| crystal | case | method | remark | relaxed vacancy–Sc nearest-neighbor distance [Å] | relaxed vacancy–Al nearest-neighbor distance [Å] |
|---|---|---|---|---|---|
| a shorted capacitor of wurtzite Al0.67Sc0.33N (0001) between Ti-ended TiN(111) electrodes | 8 cation planes thick, ordered alloy with zigzag chains of the rarer cation, rock-salt TiN strained to fit the film, abrupt single-domain model, polarized from bottom to top, with one N vacancy in the layer of cation plane 4 from the bottom, one per 55 Å², neutral cell | r2SCAN+rVV10 | not checked against measurements; the electrode is strained by up to 5.6% | 2.10 | 1.94 |